DFT results

According to B2GP-PLYP-D3(BJ)//ωB97X-D3(BJ), the gas-phase dissociation TiF4(py) → TiF3(py) + F (py: pyridine) (remark: not checked against measurements) has a bond cleavage energy at 0 K of 5.35 eV.

According to B2GP-PLYP-D3(BJ)//ωB97X-D3(BJ), (CF$_3$)$_2$CHOH → CF$_3$CHOH + CF$_3$ (gas phase) (parent molecule: hexafluoroisopropanol) (remark: not checked against measurements) has a bond cleavage energy at 0 K of 3.68 eV.

According to r2SCAN-D4//ωB97X-D3(BJ), the splitting of a free TiCl$_2$Br molecule into neutral TiClBr and Cl fragments (remark: not checked against measurements) has a bond cleavage energy at 0 K of 4.67 eV.

At the B2GP-PLYP-D3(BJ)//ωB97X-D3(BJ) level, the gas-phase dissociation SnMe3(CH2Ph) → SnMe3 + CH2Ph (remark: not checked against measurements; spin-contaminated) shows a bond cleavage energy at 0 K of 2.70 eV.

At the CCSD(T)//ωB97X-D3(BJ) level, the gas-phase dissociation TiEtCl3 → TiEtCl2 + Cl (remark: not checked against measurements; some of this molecule's thresholds have a large triples correction) shows a bond cleavage energy at 0 K of 4.36 eV.

According to PBE0-D3(BJ)//ωB97X-D3(BJ), the gas-phase dissociation HfCpCl → HfCp + Cl (remark: not checked against measurements; a ground state's spin is unsure) has a bond cleavage energy at 0 K of 5.47 eV.

According to PBE0-D3(BJ)//ωB97X-D3(BJ), the gas-phase dissociation α-terpinene → C10H15 (SMILES C[C](C)C1=CC=C(C)CC1) + H (parent molecule: 1-isopropyl-4-methyl-1,3-cyclohexadiene) (remark: not checked against measurements) has a bond cleavage energy at 0 K of 3.03 eV.

At the PBE0-D3(BJ)//ωB97X-D3(BJ) level, the gas-phase dissociation MoF3(NH2) → MoF2(NH2) + F (remark: not checked against measurements) shows a bond cleavage energy at 0 K of 4.49 eV.

According to CCSD(T)//ωB97X-D3(BJ), the gas-phase dissociation GeMeF3 → GeMeF2 + F (remark: not checked against measurements) has a bond cleavage energy at 0 K of 5.65 eV.

At the ωB97M-V//ωB97X-D3(BJ) level, the splitting of a free CaH$_2$ molecule into neutral CaH and H fragments (remark: not checked against measurements) shows a bond cleavage energy at 0 K of 2.68 eV.

At the ωB97M-V//ωB97X-D3(BJ) level, the gas-phase dissociation Cu(acac)(CO) → Cu(CO) + acac (acac: acetylacetonato) (remark: not checked against measurements) shows a bond cleavage energy at 0 K of 4.48 eV.

At the PBE0-D3(BJ)//ωB97X-D3(BJ) level, the gas-phase dissociation BaMe → Ba + CH3 (remark: not checked against measurements) shows a bond cleavage energy at 0 K of 1.92 eV.

According to CCSD(T)//ωB97X-D3(BJ), the splitting of a free MoOCl$_2$ molecule into neutral MoCl$_2$ and O fragments (remark: not checked against measurements; some of this molecule's thresholds have a large triples correction) has a bond cleavage energy at 0 K of 6.79 eV.

According to PBE0-D3(BJ)//ωB97X-D3(BJ), the gas-phase dissociation Hf(NMe2)(OH)3 → Hf(NMe2)(OH)2 + OH (remark: not checked against measurements) has a bond cleavage energy at 0 K of 5.45 eV.

According to PBE0-D3(BJ)//ωB97X-D3(BJ), the gas-phase dissociation Al(SiMe3)Cl → AlCl + SiMe3 (remark: not checked against measurements) has a bond cleavage energy at 0 K of 1.21 eV.

According to r2SCAN-D4//ωB97X-D3(BJ), the splitting of a free VOBr$_2$ molecule into neutral VOBr and Br fragments (remark: not checked against measurements) has a bond cleavage energy at 0 K of 3.89 eV.

According to CCSD(T)//ωB97X-D3(BJ), the gas-phase dissociation AlCl2(NMe2) → AlCl2 + NMe2 (remark: not checked against measurements) has a bond cleavage energy at 0 K of 4.08 eV.

According to ωB97M-V//ωB97X-D3(BJ), the gas-phase dissociation HfCp2Me2 → HfCp2Me + CH3 (remark: not checked against measurements) has a bond cleavage energy at 0 K of 2.95 eV.

According to CCSD(T)//ωB97X-D3(BJ), the gas-phase dissociation BH3(thf) → BH2(thf) + H (thf: tetrahydrofuran) (remark: not checked against measurements) has a bond cleavage energy at 0 K of 4.33 eV.

At the ωB97M-V//ωB97X-D3(BJ) level, the gas-phase dissociation Hf(NMe2)2(OEt) → Hf(NMe2)2 + OEt (remark: not checked against measurements; a structure keeps a stray imaginary mode) shows a bond cleavage energy at 0 K of 4.82 eV.

According to B2GP-PLYP-D3(BJ)//ωB97X-D3(BJ), the splitting of a free SiH$_3$SiH molecule into neutral Si(SiH$_3$) and H fragments (remark: not checked against measurements) has a bond cleavage energy at 0 K of 3.10 eV.

According to B2GP-PLYP-D3(BJ)//ωB97X-D3(BJ), the gas-phase dissociation Ga(iPr)3 → Ga(iPr)2 + iPr (remark: not checked against measurements) has a bond cleavage energy at 0 K of 2.76 eV.

According to B2GP-PLYP-D3(BJ)//ωB97X-D3(BJ), the gas-phase dissociation SiMe2(OEt)2 → SiMe2(OEt) + OEt (remark: not checked against measurements; a structure keeps a stray imaginary mode) has a bond cleavage energy at 0 K of 5.16 eV.

At the PBE0-D3(BJ)//ωB97X-D3(BJ) level, the splitting of a free CdCl$_2$ molecule into neutral CdCl and Cl fragments (remark: not checked against measurements) shows a bond cleavage energy at 0 K of 3.84 eV.